Calculated properties

Formula  System  Theory  Remark  0 K thermochemical threshold energy [eV]
reaction CHF<sub>2</sub>OCH<sub>3</sub>(g) + e⁻ → CHF<sub>2</sub>O⁻(g) + CH<sub>3</sub>(g)  parent molecule: difluoromethyl methyl ether  r2SCAN-D4//ωB97X-D3(BJ)  not checked against measurements  -0.08